Simulation summary

At the DFT (PBEsol) level, MgLa₂Ca (P4/mmm) shows a ρ × λ (directional average) of 21.71 10⁻¹⁶ Ω m², a ρ0λ within the basal plane of 20.34 10⁻¹⁶ Ω m², a ρ × λ parallel to the c axis of 25.09 10⁻¹⁶ Ω m², a Poisson's ratio (Voigt–Reuss–Hill average) of 0.268, a speed of sound (longitudinal, polycrystalline) of 3.347 km/s and an aggregate shear-wave velocity VS of 1.883 km/s.